DFT results

Interstitial C in C (Fd-3m) (charge -1, D2 but nearly D2d symmetry, local vibrational mode: the 2nd highest of 2) was studied in DFT (r2SCAN), where its harmonic vibrational wavenumber equals 1593 cm^-1 and its harmonic wavenumber ν̃ with the defect's carbon-12 atom replaced by carbon-13 equals 1557 cm^-1.